Calculated properties

Al₄NiCuRh₆ (space group I4/mmm, #139), under biaxial strain of -2.25% in the (100) plane, other dimensions fixed
functional: PBEsol
remark: without LO-TO splitting
maximum zone-center phonon frequency (no LO-TO splitting): 403 cm^-1